First-principles data

DFT (r2SCAN) predicts that S on O's site next to interstitial Cu in monoclinic HfO2 (P21/c) (charge -1, on the O site with 3 Hf at 2.04 to 2.14 Å) (remark: such values missed their lab check, which had only other elements; the frozen core may make Hf's shifts 10 to 20% too large) has an initial-state Hf 4f ΔBE referenced to the defect-free host (1 atom, distance to defect center 2.2 Å, algebraic minimum over 2 nonequivalent sites at that distance) of -0.80 eV, an initial-state Hf 4f core-level binding energy shift relative to the pristine crystal for an atom 2.2 Å from the defect center (higher value of 2 inequivalent site types at that distance) of -0.18 eV, a Hf 4f EB(defective) − EB(pristine) in the initial-state picture for an atom 2.4 Å from the defect centre of 0.03 eV, a Hf 4f EB(defective) − EB(pristine) in the initial-state picture for an atom 3.5 Å from the defect centre of -0.31 eV, a Hf 4f EB(defective) − EB(pristine) in the initial-state picture for an atom 3.6 Å from the defect centre of -0.34 eV and a Hf 4f EB(defective) − EB(pristine) in the initial-state picture for an atom 3.8 Å from the defect centre of -0.09 eV.
DFT (r2SCAN) predicts that La on Hf's site next to a vacancy of O in HfSiO4 (I41/amd) (charge -1) (remark: such values missed their lab check, which had only other elements; the frozen core may make Hf's shifts 10 to 20% too large) has a Hf 4f EB(defective) − EB(pristine) in the initial-state picture for an atom 2.9 Å from the defect centre of -0.37 eV.